First-principles data

r2SCAN+rVV10 predicts that sodium dysprosium chloride (Na$_{3}$DyCl$_{6}$) [P2$_{1}$/c] (remark: 4f levels left out) has a band gap pressure coefficient of -25.1 meV/GPa, a calculated volumetric deformation potential of the energy gap of 0.61 eV, a calculated hydrostatic deformation potential of the lowest direct gap (dE/d ln V) of 0.74 eV and a bulk modulus B of 24.5 GPa.

r2SCAN gives intermetallic YPd$_{4}$CuIn$_{2}$ [R$\bar{3}$m] a Fermi-level density of states of 0.39 per eV per atom.

r2SCAN predicts that intermetallic HfZrMoPt [P4mm] has a platinum 5d occupation number per atom of 8.9 and a normalized first moment of the occupied Pt 5d projected density of states about E$_{F}$ of -4.00 eV.

r2SCAN predicts that intermetallic CaY$_{2}$Zn$_{2}$ [Cmcm] has an electric field gradient (EFG) V$_{zz}$ at calcium nuclei of 1.28 ×10²¹ V/m², a η$_{Q}$(Ca) of 0.23, a magnitude of the Ca quadrupole coupling constant of 1.26 MHz and a highest NQR transition frequency for Ca of 0.268 MHz.